Computed values

formula	symmetry	case	functional	remark	result
RhAuSn2	P-3m1, trigonal	Fe-on-Rh substitution, substituted fraction x = 1/9	r²SCAN+rVV10	-	density of electronic states g(E) within roughly 0.4 eV on either side of the Fermi level 0.431 states/eV per atom; spin polarization near the Fermi level -1.22 %; maximum atom-resolved spin moment 2.572 μB
Ag4Cu	-	(001) film, about 11 Å thick ({103} on the underlying tetragonal axes), with Pd for the outermost Ag	PBEsol	-	density of electronic states g(E) within roughly 0.2 eV on either side of the Fermi level 0.336 states/eV per atom
Sc5ZrAu4	P4/mmm, tetragonal	-	PBEsol	without LO-TO splitting	highest Γ-point phonon frequency 244 cm^-1
GeSiC3	Cm, monoclinic	neutral Si-on-Ge antisite defect (4-fold site), 30-atom cell, chemical potentials of the pure elements	vdW-DF3-opt2	doubtful: it includes the strain energy of another functional's geometry	E_f -0.91 eV
NbRu5NiAl5	I-4m2	neutral Al vacancy (site 3 of 3), 24-atom cell	MS0	-	density of electronic states g(E) within roughly 0.4 eV on either side of the Fermi level 0.574 states/eV per atom
Ta6NbN7	Amm2, orthorhombic	-	r²SCAN+SOC	-	density of electronic states g(E) within roughly 0.4 eV on either side of the Fermi level 0.039 states/eV per atom
2H-NbS2	P63/mmc	V substituting for Nb, 1 in 8	MACE-MPA-0 (machine-learned potential)	doubtful: it includes the strain energy of another functional's geometry	energy of substitution 0.82 eV
(11-20)-oriented BeHgS2 surface	R3m, rhombohedral	7.5-Å-thick slab	r²SCAN+D4	-	IP 6.12 eV